DFT results

When InAlP<sub>2</sub> [P-4m2] (+1% (001) biaxial strain) is calculated with r²SCAN, the volume per atom is 23.1 Å³ per atom.
We ran HSE06 on Si<sub>4</sub>C<sub>3</sub>Ge [I-42m] and found that its calculated E<sub>gap</sub> is 0.81 eV.
When WSn<sub>2</sub> [I4/mcm] is calculated with PET-OMAD-S (machine-learned potential), the E<sub>f</sub> is 0.16 eV/atom.
When L21 NbRu<sub>2</sub>Al is calculated with r²SCAN+SOC, the calculated E<sub>gap</sub> is 0.00 eV.
When TaV<sub>2</sub>Si<sub>6</sub> [C222] is calculated with MS-PBEl, the volume per atom is 13.3 Å³ per atom.
We ran r²SCAN+D3(BJ)-ATM on KAg<sub>3</sub>SnSe<sub>4</sub> [P-43m] and found that its orientationally averaged electronic relative permittivity ε<sub>r</sub>,∞ is 4.925, its n<sub>∞</sub> (orientational average) is 2.219 and its double refraction (n<sub>e</sub> − n<sub>o</sub>) is 0.000.
We ran rev-vdW-DF2 on delafossite RhPdO<sub>2</sub> (uniaxial strain ε = -3% along [11-20]) and found that its density of states within about 0.2 eV of the Fermi energy is 0.174 states/eV per atom and its average Fermi velocity is 5.069 10⁵ m/s.
We ran PET-OMat-S (machine-learned potential) on Y<sub>3</sub>Ag<sub>2</sub>Ga [P4/mmm] and found that its volume per atom is 23.8 Å³ per atom.
We ran LDA on ScAl<sub>4</sub>P<sub>3</sub>Se<sub>3</sub> [Pmm2] (remark: doubtful: it includes the strain energy of another functional's geometry) and found that its E<sub>f</sub> is -0.74 eV/atom.
When SrNbIr<sub>2</sub>Al [I-4m2] is calculated with LDA, the density of states within about 0.2 eV of the Fermi energy is 0.948 states/eV per atom.
When fluorite-type PtSn2 [Fm-3m] is calculated with optB86b-vdW (remark: without LO-TO splitting), the top zone-centre optical mode is 139 cm⁻¹.
We ran r²SCAN on ZnIn<sub>4</sub>P<sub>4</sub>S [R3m] and found that its volume per atom is 24.7 Å³ per atom.
When Ba<sub>3</sub>OS<sub>2</sub> [P-3m1] is calculated with PBEsol, the volume per atom is 27.5 Å³ per atom.
When Sn<sub>2</sub>CGe [R3m] is calculated with PBEsol, the bulk elastic modulus is 73 GPa.
We ran PBEsol on In<sub>5</sub>GaN<sub>6</sub> [P3m1] and found that its volume per atom is 14.8 Å³ per atom.
When β-Al2TiO5 [Cmcm] (-2% uniaxial strain along [001]) is calculated with PBEsol, the strain-induced change in total energy is 3.215 meV per atom and the stress along the uniaxial loading direction (positive for tension) is -5.203 GPa.
We ran r²SCAN on TaNbBi<sub>2</sub> [Pmm2] (+1% (010) biaxial strain) and found that its lowest zone-center optical phonon frequency (negative if imaginary) is 38.15 cm⁻¹.
We ran r²SCAN on monoclinic Ga<sub>2</sub>S<sub>3</sub> ((001) biaxial strain, ε<sub>∥</sub> = +2.4%, ε<sub>⊥</sub> = 0) and found that its static relative permittivity is 9.3. In experiments on unstrained Ga2S3 (γ, F-43m), the static permittivity is 7.5 (298 K, infrared reflectivity).
When YAlO3 [R-3c] (+2.4% biaxial strain in the (0001) plane) is calculated with r²SCAN, the strain-induced change in total energy is 17.64 meV per atom and the average in-plane stress (tensile positive) is 11.61 GPa.
When AuInSn [R-3m] is calculated with PBEsol, the bulk elastic modulus is 75 GPa.
When BaSrPd2Ga2Sn4 [Amm2] is calculated with PBEsol, the bulk elastic modulus is 65 GPa.
When BaPt<sub>2</sub>Zn<sub>2</sub> [I4/mmm] is calculated with r²SCAN, the electron-phonon resistivity at 300 K is 17.2 μΩ·cm.
When Be<sub>3</sub>HgS<sub>4</sub> [P-43m] is calculated with vdW-DF3-opt2, the volume per atom is 17.0 Å³ per atom.
When RbCa<sub>2</sub>Cl<sub>5</sub> [Immm] is calculated with LDA, the bulk elastic modulus is 34 GPa.